Calculated properties

HSE06@PBE run on AlGa2P3 [Cc], +0.75% [001] uniaxial strain finished: calculated energy band gap = 2.27 eV
optB88-vdW run on HfO4Ti [Pc] finished: calculated energy band gap = 2.90 eV [experiment: HfO4Ti (orthorhombic, Pbcn): optical gap 3.42 eV (film, annealed, indirect allowed transition, XPS Hf:Ti 0.38:0.62, optical absorption)]
PBE+D3(BJ) run on Ga4Se3Te [P2/m], +4.5% (001) biaxial strain, out-of-plane dimension fixed finished: calculated energy band gap = 0.00 eV
HSE06 run on SSeSn5Te3 [I4mm] finished: calculated energy band gap = 0.22 eV